Pd6Ge2Si (P-62m), (10-10) surface, 11.6 Å film / LDA (remark: doubtful: it includes the strain energy of another functional's geometry) / surface energy 1.65 J/m2
tungsten mononitride (101̄0) surface (P6₃/mmc, #194), 9.8 Å film / GGA-PBE (remark: doubtful: it includes the strain energy of another functional's geometry) / surface energy 2.00 J/m2
tin dioxide (101̄0) surface (P3₁21, #152), 7.6 Å film / PBE+D3(BJ) / surface energy 0.97 J/m2
AlInPSb (112̄0) surface (R3m, #160), 8.5 Å film / GGA-PBEsol / surface energy 0.60 J/m2
GaAgSbCl (112̄0) surface (R3m, #160), 6.5 Å film / PBE+rVV10L (remark: doubtful: it includes the strain energy of another functional's geometry) / surface energy 0.33 J/m2
rock-salt TiN (Fm-3m), (110) surface, 9.0 Å film / SevenNet-0 (machine-learned potential) / surface energy 2.55 J/m2
NiCoSi₄ (001) surface (C2/m, #12), 19.3 Å film / r²SCAN (remark: doubtful: it includes the strain energy of another functional's geometry) / surface energy 1.99 J/m2
α-zirconium (101̄1) surface (P6₃/mmc, #194), 14.8 Å film / GGA-PBE / surface energy 1.57 J/m2 [observed: Zr (α (hcp), P63/mmc): mean surface energy 1.9 J/m²]
B3 zinc oxide (110) surface, 11.3 Å film / r²SCAN / surface energy 1.16 J/m2
CdAuSb (110) surface (F4̄3m, #216), 7.1 Å film / PET-OMat-S (machine-learned potential) / surface energy 0.30 J/m2
Zr2SiGe (Pmn21), (100) surface, 7.6 Å film / PET-MAD-S 1.6 (machine-learned potential) / surface energy 1.78 J/m2
W₆Ti (110) surface (C2/m, #12), 4.3 Å film / GGA-PBEsol / surface energy 3.65 J/m2
VCa₂N₃ (001) surface (C2/c, #15), 17.2 Å film / r²SCAN / surface energy 1.20 J/m2
rock-salt hafnium carbide (001) surface (Fm3̄m, #225), 18.4 Å film / GGA-PBE (remark: doubtful: it includes the strain energy of another functional's geometry) / surface energy 1.73 J/m2 [observed: HfC (phase not stated): mean surface energy 1.825 J/m² (1773 K, multiphase equilibrium)]
AlCuAg₂ (010) surface (Cm, #8), 5.9 Å film / GGA-PBEsol / surface energy 1.35 J/m2
RuRh (R-3m), (11-20) surface, 6.7 Å film / PW91 (remark: doubtful: it includes the strain energy of another functional's geometry) / surface energy 2.59 J/m2
RuCoSi2 (P21), (001) surface, 9.1 Å film / GGA-PBEsol / surface energy 2.10 J/m2
3R-calcium disilicide (101̄1) surface (R3̄m, #166), 12.9 Å film / PET-OMat-S (machine-learned potential) / surface energy 0.91 J/m2
MoGeSi (110) surface (I4mm, #107), 11.6 Å film / r²SCAN (remark: doubtful: it includes the strain energy of another functional's geometry) / surface energy 2.05 J/m2
Na₃I₂Br (112̄0) surface (P6̄m2, #187), 6.5 Å film / PBE+D3(BJ) (remark: doubtful: it includes the strain energy of another functional's geometry) / surface energy 0.37 J/m2
PtAg (P-6m2), (11-20) surface, 8.4 Å film / PET-OMat-S (machine-learned potential) / surface energy 1.37 J/m2
Cd₂PI (112̄0) surface (R3m, #160), 6.5 Å film / PET-MAD-S 1.6 (machine-learned potential) / surface energy 0.31 J/m2
aluminum nitride (101̄0) surface, 10.8 Å film / PET-MAD-S 1.6 (machine-learned potential) / surface energy 2.36 J/m2
Al2BN3 (Cmc21), (100) surface, 8.9 Å film / MACE-MPA-0 (machine-learned potential) / surface energy 2.36 J/m2